DFT results

Formula & Space group & System & Theory & Remark & Result \\
\hline
IrNi5 & C2/m, #12 & - & DFT-PBEsol & - & density of states within about 0.2 eV of the Fermi level 1.753 states/eV per atom; spin polarisation near the Fermi level -31.54 %; largest spin moment on one atom 0.566 μB \\
ZrSnS2Se2 & C2/m & - & DFT-r2SCAN & - & density of states within about 0.2 eV of the Fermi level 0.126 states/eV per atom \\
MnBiO & R-3m, #166 & - & GAM & - & density of states within about 0.2 eV of the Fermi level 0.614 states/eV per atom; largest spin moment on one atom 4.210 μB \\
Ag5Li3 & P4/mmm, #123 & +0.5% equibiaxial strain in (110) & DFT-PBEsol & - & density of states within about 0.2 eV of the Fermi level 0.336 states/eV per atom; energy relative to the unstrained cell 0.077 meV/atom; mean in-plane stress, positive in tension 0.274 GPa \\
B2 RhIn & - & - & AM05 & - & density of states within about 0.2 eV of the Fermi level 0.604 states/eV per atom; mean Fermi velocity 3.825 10⁵ m/s \\
ZrMo2Se4Te2 & Cm, #8 & - & HISS & - & density of states within about 0.2 eV of the Fermi level 0.337 states/eV per atom \\
PtCu3Al & Imm2, #44 & shear strain of +1.12% between the [001] and [100] directions & DFT-r2SCAN & - & density of states within about 0.2 eV of the Fermi level 0.296 states/eV per atom; energy relative to the unstrained cell 0.262 meV/atom; shear stress 0.584 GPa \\
Fe4Cd3Ge & P4/mmm & on the lattice of Fe4Al3Ge & DFT-PBEsol & - & density of states within about 0.2 eV of the Fermi level 0.848 states/eV per atom; spin polarisation near the Fermi level -53.57 %; shear modulus (Hill average) 98.12 GPa; Young's modulus (Hill average) 268.9 GPa; elastic constant C11 380.7 GPa; elastic constant C12 325.7 GPa \\
FeSi & Pm-3m & +1.5% biaxial strain in the (111) plane & DFT-r2SCAN & doubtful: the k-mesh, or the interpolation on it, may be too coarse & density of states within about 0.2 eV of the Fermi level 0.262 states/eV per atom; mean Fermi velocity 1.474 10⁵ m/s \\
HfZrCo2Zn2 & Amm2, #38 & shear strain of +4.5% between the [010] and [100] directions & DFT-r2SCAN & - & density of states within about 0.2 eV of the Fermi level 0.524 states/eV per atom; energy relative to the unstrained cell 10.52 meV/atom; shear stress 5.033 GPa \\
YCo2Ga2 & I4/mmm, #139 & - & optB86b-vdW & - & density of states within about 0.2 eV of the Fermi level 0.563 states/eV per atom \\
MnFe5Ga4 & P4/mmm, #123 & - & DFT-PBEsol & - & density of states within about 0.2 eV of the Fermi level 1.151 states/eV per atom; spin polarisation near the Fermi level -23.04 %; shear modulus (Hill average) 96.48 GPa; Young's modulus (Hill average) 250.2 GPa; elastic constant C11 271.2 GPa; elastic constant C12 178.4 GPa \\
MnIrCoAl & P4/nmm, #129 & +1.6% uniaxial deformation along [001] & DFT-PBEsol & - & density of states within about 0.2 eV of the Fermi level 0.652 states/eV per atom; spin polarisation near the Fermi level 84.84 %; largest spin moment on one atom 3.004 μB; orbital moment of the most magnetic element 0.049 μB; energy relative to the unstrained cell 1.534 meV/atom; uniaxial stress, positive in tension 2.569 GPa \\
Zr3NiO & Cmcm, #63 & under uniaxial strain of +1% in the [100] direction, other dimensions fixed & DFT-PBEsol & - & density of states within about 0.2 eV of the Fermi level 0.683 states/eV per atom; energy relative to the unstrained cell 1.322 meV/atom; uniaxial stress, positive in tension 2.818 GPa \\
Co2Ag3Al3 & P4/mmm & at 5 GPa & PBEsol+SOC & - & density of states within about 0.2 eV of the Fermi level 0.467 states/eV per atom; largest spin moment on one atom 0.448 μB; largest orbital moment on one atom, in size 0.023 μB \\
CrIr3 & Pm-3m, #221 & - & WC & - & density of states within about 0.2 eV of the Fermi level 0.728 states/eV per atom; mean Fermi velocity 5.697 10⁵ m/s; spin polarisation near the Fermi level 40.12 %; largest spin moment on one atom 1.634 μB \\